DFT results

[DFT-r2SCAN] Ga5 Rh1 Y1 in P4/mmm: volume = 17.9 Å³ per atom
[DFT-r2SCAN] Al1 Nb2 Zr1 in P4/mmm: volume = 18.6 Å³ per atom
[r²SCAN+rVV10] AuNb2S4 in P3m1: volume = 18.7 Å³ per atom
[DFT-r2SCAN] Ca1 Cu3 O6 Sr2 in P4/mmm: volume = 13.6 Å³ per atom
[r²SCAN+rVV10] Ag5 Cl8 K1 in P-1: volume = 23.4 Å³ per atom
[r²SCAN+rVV10] Se3 Sn1 Sr2 in C2/c: volume = 29.6 Å³ per atom
[DFT-r2SCAN] LaP5O14 in P1: volume = 13.9 Å³ per atom
[r²SCAN+rVV10] CrTe2 (chromium ditelluride) in P6_3mc: volume = 26.4 Å³ per atom
[DFT-r2SCAN] Rh1 Ru1 Te4 in P2_1/c: volume = 22.6 Å³ per atom
[r²SCAN+U] F9 Hg1 Ni2 Rb3 in P-3m1: volume = 15.0 Å³ per atom
[DFT-r2SCAN] Pt2 Ru1 Ta1 in I4/mmm: volume = 15.2 Å³ per atom
[DFT-r2SCAN] Rh4Sn3P in Pm: volume = 17.5 Å³ per atom